DFT-PBEsol gives Mn3Co6Ga2Si (P-3m1, trigonal) a volume of 11 Å³/atom.